BaO2 (Cmcm) by GAM (remark: doubtful: it relaxed to a cell whose proportions differ from the given one's by over 8%) => static dielectric constant 8.6; vs experiment: BaO2 (I4/mmm): static permittivity = 10.7 (298 K, at 2 MHz)
Ba4SeS2Te (Pmmm), +1.5% uniaxial strain along [001] by DFT-PBEsol => static dielectric constant 19.0
CsPdO6Br (P312) by r²SCAN+D3(BJ)-ATM => static dielectric constant 8.4
BaMgBO3F (P-6) by DFT-PBEsol => static dielectric constant 9.1
SrCa4CdSe6 (C2/m) by DFT-PBEsol => static dielectric constant 16.2
Cs2TeF4Br2 (I4/mmm) by DFT-PBEsol => static dielectric constant 6.8
KLi2Sb (R-3m) by DFT-PBEsol (remark: doubtful) => static dielectric constant 13.2
Mg4SiGeO8 (I-4) by DFT-r2SCAN => static dielectric constant 8.7
ZnIn2SiO6 (R3) by DFT-PBEsol => static dielectric constant 16.0
gamma-Ge3N4 (Fd-3m), 10 GPa by DFT-r2SCAN => static dielectric constant 13.8; vs experiment: Ge3N4 (phase not stated): static permittivity = 6.5 (film)
Sr2ZnO2ClBr (I4mm) by DFT-r2SCAN => static dielectric constant 10.7
Ag3ScCl6 (R-3) by DFT-r2SCAN => static dielectric constant 11.1
InS (Pnnm) by DFT-PBEsol => static dielectric constant 18.6
delafossite YCuO2 (R-3m), uniaxially strained by -2% along [11-20] by r²SCAN+D3(BJ) => static dielectric constant 10.0
LaIrH6 (R-3m), under biaxial strain of +1.2% in the (11-20) plane by r²SCAN+D3(BJ) => static dielectric constant 26.5
Cs2Cd2BrCl5 (Cm) by DFT-r2SCAN => static dielectric constant 7.7